compound, system, theory, remark, I Bader charge (ground state) [e], q_Bader(I) with the core hole (hole charge included) [e], "ΔN_Bader of the adsorbate (core-hole state minus ground state, overestimates charge transfer)"
"bare Si(100), with buckled dimers (p(2×2))", "I atom (bonded to Si, and to Si of the surface) of intact adsorbed SiI4, coverage 0.85 per nm²", r2SCAN on r2SCAN+rVV10 geometries, "at best metastable, as a reacted form is lower", -0.32, 0.05, 0.42